Computed values

formula & system & theory & remark & result \\
\hline
Bi solute at the Σ9(114)[1$\bar{1}$0] STGB in bcc Mo & 1 solute atom per 0.84 nm² & DFT-r2SCAN & only its sign was checked against measurements & Rice-Wang ΔW$_{sep}$ per solute, most favorable free-surface site on either side of the fracture (< 0 embrittling) -2.95 eV; ΔW$_{sep}$ (solute at its lowest-energy fracture-surface site) -0.56 J/m² \\
Ag replacing Al at the (112)[1$\bar{1}$0] STGB in θ-CuAl$_{2}$ & 1 solute atom per 0.83 nm² & DFT-PBEsol & not checked against measurements; the fracture surfaces are metastable & Rice-Wang ΔW$_{sep}$ per solute, most favorable free-surface site on either side of the fracture (< 0 embrittling) -0.12 eV \\